Calculated properties

- La4Ir2Zn (Cm): r²SCAN elastic modulus c44 14.8 GPa, elastic modulus c55 8.4 GPa, elastic modulus c66 19.2 GPa, elastic modulus c15 1.6 GPa, elastic modulus c25 1.7 GPa, elastic modulus c35 -8.6 GPa
- Ba3Ge5 (Cmcm, no. 63): r²SCAN elastic modulus c11 69.7 GPa, elastic modulus c12 23.1 GPa, elastic modulus c13 21.6 GPa, elastic modulus c22 64.3 GPa, elastic modulus c23 21.5 GPa, elastic modulus c33 86.6 GPa
- RhCaB4 (Cmmm, no. 65): r²SCAN elastic modulus c11 453 GPa, elastic modulus c12 65.9 GPa, elastic modulus c13 92.4 GPa, elastic modulus c22 438 GPa, elastic modulus c23 94.7 GPa, elastic modulus c33 364 GPa
- YSeS (P2_1/c, no. 14): r²SCAN elastic modulus c46 1.0 GPa
- ordered W0.25Mo0.75 (P2/m, no. 10): r²SCAN elastic modulus c44 134 GPa, elastic modulus c55 150 GPa, elastic modulus c66 151 GPa, elastic modulus c15 0.0 GPa, elastic modulus c25 25.0 GPa, elastic modulus c35 -23.9 GPa
- Au2O3 (Fdd2, no. 43): r²SCAN elastic modulus c44 48.3 GPa, elastic modulus c55 36.9 GPa, elastic modulus c66 66.4 GPa
- C8H18N10S2 (P-1, no. 2): r²SCAN+rVV10 elastic modulus c11 24.0 GPa, elastic modulus c12 16.1 GPa, elastic modulus c13 9.8 GPa, elastic modulus c22 31.4 GPa, elastic modulus c23 14.7 GPa, elastic modulus c33 23.5 GPa
- Cr3TlSe5 (C2/m, no. 12): r²SCAN elastic modulus c11 62.6 GPa, elastic modulus c12 23.0 GPa, elastic modulus c13 29.1 GPa, elastic modulus c22 114 GPa, elastic modulus c23 31.3 GPa, elastic modulus c33 88.5 GPa
- NiGd3 (Pnma, no. 62): r²SCAN elastic modulus c11 82.9 GPa, elastic modulus c12 24.8 GPa, elastic modulus c13 31.0 GPa, elastic modulus c22 72.2 GPa, elastic modulus c23 32.7 GPa, elastic modulus c33 77.0 GPa
- AuAgPt (C2/m, no. 12): r²SCAN elastic modulus c44 49.0 GPa, elastic modulus c55 36.6 GPa, elastic modulus c66 64.3 GPa, elastic modulus c15 26.1 GPa, elastic modulus c25 -12.9 GPa, elastic modulus c35 -7.1 GPa
- Ru6CaP4 (P-6m2, no. 187): r²SCAN elastic modulus c11 390 GPa, elastic modulus c12 146 GPa, elastic modulus c13 182 GPa, elastic modulus c33 329 GPa, elastic modulus c44 114 GPa
- VLiCs2O4 (Cmc2_1, no. 36): r²SCAN elastic modulus c44 5.6 GPa, elastic modulus c55 6.4 GPa, elastic modulus c66 11.0 GPa
- PdTh2 (I4/mcm, no. 140): r²SCAN elastic modulus c11 134 GPa, elastic modulus c12 83.7 GPa, elastic modulus c13 61.0 GPa, elastic modulus c33 106 GPa, elastic modulus c44 25.7 GPa, elastic modulus c66 7.5 GPa
- CaBi2O4 (C2/c): r²SCAN elastic modulus c46 5.4 GPa
- AuPt2Zr2 (P4/mbm, no. 127): r²SCAN elastic modulus c11 231 GPa, elastic modulus c12 146 GPa, elastic modulus c13 142 GPa, elastic modulus c33 223 GPa, elastic modulus c44 61.8 GPa, elastic modulus c66 71.9 GPa
- C8H4Br2O2 (C2/c, no. 15): r²SCAN+rVV10 elastic modulus c44 2.6 GPa, elastic modulus c55 11.4 GPa, elastic modulus c66 5.6 GPa, elastic modulus c15 -2.7 GPa, elastic modulus c25 -1.5 GPa, elastic modulus c35 1.3 GPa
- Bi2Sr6O11 (P1, no. 1): r²SCAN elastic modulus c11 131 GPa, elastic modulus c12 61.3 GPa, elastic modulus c13 57.0 GPa, elastic modulus c22 139 GPa, elastic modulus c23 55.0 GPa, elastic modulus c33 178 GPa
- Ga3Ba3N5 (C2/c, no. 15): r²SCAN elastic modulus c46 -0.5 GPa
- Al4NiGdGe2 (R-3m, no. 166): r²SCAN elastic modulus c11 190 GPa, elastic modulus c12 52.5 GPa, elastic modulus c13 46.4 GPa, elastic modulus c33 173 GPa, elastic modulus c44 61.5 GPa, elastic modulus c14 13.0 GPa
- Mn4V3Ti (Pmmm, no. 47): r²SCAN elastic modulus c44 88.5 GPa, elastic modulus c55 71.8 GPa, elastic modulus c66 64.1 GPa
- Pd4Cu3Ge2 (C2/m): r²SCAN elastic modulus c44 64.6 GPa, elastic modulus c55 44.3 GPa, elastic modulus c66 76.8 GPa, elastic modulus c15 22.4 GPa, elastic modulus c25 -15.6 GPa, elastic modulus c35 -13.8 GPa
- CuAsP (P2_1/c, no. 14): r²SCAN elastic modulus c46 -10.4 GPa
- C12H6F2N2O4Zn (Fdd2, no. 43): r²SCAN+rVV10 elastic modulus c44 3.0 GPa, elastic modulus c55 23.2 GPa, elastic modulus c66 7.6 GPa
- PtK2Te3O12 (R-3m, no. 166): r²SCAN elastic modulus c11 257 GPa, elastic modulus c12 67.8 GPa, elastic modulus c13 60.5 GPa, elastic modulus c33 175 GPa, elastic modulus c44 82.3 GPa, elastic modulus c14 15.4 GPa